DFT results

AgCd2GaTe4 in I-42m, no. 121 by PET-OMAD-S (machine-learned potential) -> modulus of rigidity (Hill average) 16.15 GPa, VRH-averaged elastic modulus E 43.14 GPa, elastic modulus C11 57.78 GPa, elastic modulus C12 37.08 GPa, elastic modulus C13 36.84 GPa, elastic modulus C33 56.14 GPa